Computed values

r2SCAN meta-GGA predicts that Ag2Zn3Al3 (space group R32) has an elastic constant C11 of 162 GPa, an elastic constant C12 of 57.5 GPa, an elastic constant C13 of 64.4 GPa, an elastic constant C33 of 156 GPa, an elastic constant C44 of 59.4 GPa and an elastic constant C14 of 10.9 GPa.
r2SCAN meta-GGA predicts that AgPd6Mo (space group No. 123) has an elastic constant C11 of 246 GPa, an elastic constant C12 of 164 GPa, an elastic constant C13 of 152 GPa, an elastic constant C33 of 237 GPa, an elastic constant C44 of 93.0 GPa and an elastic constant C66 of 99.5 GPa.